First-principles data

K (110)/LaGaO3 (120) (orthorhombic perovskite structure); r2SCAN+rVV10 (remark: this method failed its lab check); work of separation 0.80 J/m²; work of adhesion (at most twice the metal's surface energy) 0.26 J/m²; contact angle 0 degrees
Sn-for-Ga substitution at the Pd/GaAs interface, Pd(001) on GaAs(001), 2D concentration of 1.56×10¹⁴ atoms per cm²; HSE06 (remark: a coarse k-mesh; a lone dopant may differ; an idealized interface; the same calculation in r2SCAN failed its lab check on Si and Ge); shift of the electron barrier (doped less clean) 0.01 eV
ZnSe (110) [F-43m] on top of Sb2Se3 (100) [Pnma]; r2SCAN+rVV10; work of separation 0.28 J/m²; shortest distance across 2.64 Å; interface dipole 0.83 eV
In0.1875Ga0.8125As0.375P0.625/In0.5625Al0.0625Ga0.375P on GaAs(001); HSE06 with spin–orbit coupling; electron barrier from the first layer into the second -0.019 eV; hole barrier from the first layer into the second 0.243 eV; calculated first layer's gap 1.689 eV; calculated second layer's gap 1.912 eV
a-SiO2/largely crystalline HfO2 with a layer of (Mg,W)Ox, Mg:W = 50:50; r2SCAN with HSE06's opening (remark: a learned potential made the glass); calculated slab gap 3.778 eV
Mo (110) [Im-3m] on top of Li3TaO4 (001) [C2/c]; r2SCAN+rVV10 (remark: this method failed a lab check: work of separation); work of separation 1.41 J/m²
film of TiAl on InAs (001); r2SCAN with HSE06 band edges (remark: this method failed a lab check: a barrier's change between two contacts on one III–V crystal; this method failed a lab check: a barrier's change between two nitrides or other such compounds on Si or Ge); electron barrier -0.52 eV; hole barrier 0.77 eV
TiGe2 (010) [Fddd] on top of Ag2BaS2 (0001) [P-3m1]; r2SCAN+rVV10; shortest distance across 2.50 Å; interface dipole 0.45 eV
CuZn (110)/ZrSiO4 (101) (zircon structure); r2SCAN+rVV10 (remark: this method failed a lab check: a work of adhesion's change between two substrates); work of separation 1.10 J/m²; work of adhesion (at most twice the metal's surface energy) 1.10 J/m²; contact angle 108 degrees
La(111) on NbB(111) (CrB structure); r2SCAN+rVV10; work of separation 2.94 J/m²; work of adhesion (at most twice the metal's surface energy) 1.70 J/m²; contact angle 0 degrees; spacing 2.29 Å
Li2S (110) [Fm-3m] on top of MnSe (100) [Fm-3m]; r2SCAN+rVV10; work of separation 0.85 J/m²; shortest distance across 2.55 Å; interface dipole -0.61 eV
Cmcm ZrSi2(001) on R3c LiNbO3(11-20); r2SCAN+rVV10; shortest distance across 1.70 Å
crystalline HfTi in contact with a-ZrO2; r2SCAN (remark: a learned potential made the glass; this method failed its lab check); effective work function 3.793 eV
Ag2SiS3 (10-1) [P21/c] on top of Ag2MoO4 (111) [Fd-3m]; r2SCAN+rVV10; work of separation 0.60 J/m²; shortest distance across 2.19 Å; interface dipole -0.80 eV
YB2 on InAlAs2(001); r2SCAN with HSE06 band edges (remark: this method failed its lab check); electron barrier 0.33 eV; hole barrier 1.03 eV
Nb3Si2 (100) [P4/mbm]/CuAlS2 (101) [I-42d]; r2SCAN+rVV10 with HSE06 band edges (remark: this method failed a lab check: a barrier's change between two metals on one substrate); electron barrier 1.43 eV; hole barrier 1.70 eV
Pd2Si on AlGaSb2(110); r2SCAN with HSE06 band edges (remark: this method failed a lab check: a barrier's change between two contacts on one III–V crystal; this method failed a lab check: a barrier's change between two nitrides or other such compounds on Si or Ge); electron barrier 0.49 eV; hole barrier 0.36 eV
Rh(111) on CaF2(110) (fluorite structure); r2SCAN+rVV10 (remark: this method failed a lab check: a work of adhesion's change between two substrates); work of separation 0.62 J/m²; work of adhesion (at most twice the metal's surface energy) 0.62 J/m²; contact angle 140 degrees
film of ZrNi2Si2 on Ge (111); r2SCAN with HSE06 band edges (remark: this method failed its lab check); electron barrier 0.65 eV; hole barrier 0.01 eV
Al0.625Ga0.375N/Al0.9375Ga0.0625N on AlN(0001); HSE06 with spin–orbit coupling; electron barrier from the first layer into the second 0.507 eV; calculated first layer's gap 4.692 eV; calculated second layer's gap 5.474 eV
Hf3AlN (001) [Cmcm]/ZnS (10-10) [P63mc] [4H polytype]; r2SCAN+rVV10 with HSE06 band edges (remark: this method failed a lab check: a barrier's change between two metals on one substrate); electron barrier 0.67 eV; hole barrier 2.77 eV
LaVO4 (010) [P21/c] on top of CaF2 (111) [Fm-3m]; r2SCAN+rVV10; work of separation 0.54 J/m²; shortest distance across 2.36 Å; interface dipole 0.25 eV
CdZnTe2 (100) [P-4m2] [zincblende (110)] on top of GaN (110) [F-43m]; r2SCAN+rVV10; work of separation 0.99 J/m²; shortest distance across 2.02 Å; interface dipole 0.06 eV
In0.0625Al0.9375N/Al0.75Ga0.25N interface on a (0001) GaN substrate; HSE06 with spin–orbit coupling; electron barrier from the first layer into the second -0.053 eV; calculated first layer's gap 4.718 eV; calculated second layer's gap 4.544 eV
MoSe2 (0001) [P63/mmc]/MgF2 (101) [P42/mnm] stack; r2SCAN+rVV10 with HSE06 band edges; valence offset (film less substrate) 5.25 eV; conduction offset (film less substrate) -2.98 eV
P-4m2 AlGaAs2(112) [zincblende (110)] on P63/mmc Al5C3N(0001); r2SCAN+rVV10; work of separation 0.47 J/m²; shortest distance across 2.09 Å; interface dipole 0.67 eV
interstitial Li at the interface between SiO2 and Si(001), modelled as abrupt, 2D concentration of 0.42×10¹⁴ atoms per cm²; r2SCAN (remark: an idealized interface; this method failed its lab check); segregation energy (from the interior of Si) -1.24 eV
Hf2Ni on GaN(000-1); r2SCAN with HSE06 band edges (remark: this method failed its lab check); electron barrier 0.97 eV; hole barrier 2.18 eV
P-4m2 InGaSb2(100) [zincblende (110)] on P-4m2 HgCdTe2(100) [zincblende (110)], fit 3; r2SCAN+rVV10 with HSE06 band edges (remark: not checked against measurements); valence offset (film less substrate) 0.49 eV; conduction offset (film less substrate) 0.17 eV
film of WIr on CdSe (10-10); r2SCAN; interface energy 1.41 J/m²
Pnma Co2Si(100) on F-43m AlP(110); r2SCAN+rVV10 with HSE06 band edges (remark: this method failed a lab check: a barrier's change between two metals on one substrate); electron barrier 0.90 eV; hole barrier 1.36 eV
a-Si0.9Ho0.1O1.95/GaN gate stack; r2SCAN with hybrid band edges (remark: a learned potential made the glass; 4f levels left out); hole barrier 2.001 eV